When a Na substitutional on Si in ruthenium monosilicide (Pm-3m) (chemical potentials bounded by the elemental phases or spontaneous vacancy formation, competing compounds not considered) is calculated with DFT-r2SCAN (remark: not checked against measurements; may not be converged with the cell's size), the solution energy of Na under Ru-rich conditions, relative to bulk Na is 0.86 eV and the solution energy of Na under Si-rich conditions, relative to bulk Na is 1.13 eV.
When one N2 molecule in a-Ga2O3 (at the minimum-energy site of one simulation cell, centre 2.19 Å from the closest atom of the guest-free glass, closest contact N···O = 2.51 Å) is calculated with rev-vdW-DF2 on r²SCAN+rVV10 geometries (remark: not checked against measurements; a learned potential made the glass; bonds of the glass change), the insertion energy (from the gas phase, negative when bound) is 1.12 eV.